Formula  Space group  System  Theory  a [Å]  Cell length b [Å]  c [Å]  Volumetric mass density [g/cc]  Average nearest-neighbor distance ⟨dNN⟩ [Å]  Shortest Sn nearest-neighbour distance [Å]
Ag3CuIn2Sn2  Pm  +2.4% biaxial strain in the (100) plane  GGA-PBE  5.605  4.510  6.912  8.123  2.792  2.763